First-principles data

crystal, space group, theory, result
HfRu2IrB (hafnium ruthenium iridium boride), #123, r2SCAN, C11 550 GPa; C12 121 GPa; C13 127 GPa; C33 596 GPa; C44 143 GPa; C66 144 GPa
Mg2MnTe3 (magnesium manganese telluride), #9, r²SCAN+rVV10, C46 -4.8 GPa
Gd2WO6 (gadolinium tungsten oxide), #13, r2SCAN, C46 -2.3 GPa
Na2SiO2(OH)2·4H2O, P-1, r²SCAN+rVV10, C44 16.9 GPa; C55 12.0 GPa; C66 9.7 GPa; C14 4.7 GPa; C15 2.2 GPa; C16 -4.4 GPa
Sr-Mn-Pt compound Sr2MnPt2, #71, r2SCAN, C11 128 GPa; C12 58.9 GPa; C13 41.2 GPa; C22 113 GPa; C23 38.8 GPa; C33 103 GPa
Y-In-Al compound Y2In2Al, #12, r2SCAN, C11 129 GPa; C12 47.3 GPa; C13 24.5 GPa; C22 106 GPa; C23 62.0 GPa; C33 107 GPa
MgCo2P2 (magnesium cobalt phosphide), #139, r2SCAN, C11 270 GPa; C12 70.3 GPa; C13 103 GPa; C33 305 GPa; C44 64.2 GPa; C66 74.9 GPa
CaMgGe2O6, #15, r2SCAN, C11 172 GPa; C12 63.2 GPa; C13 64.8 GPa; C22 155 GPa; C23 81.4 GPa; C33 231 GPa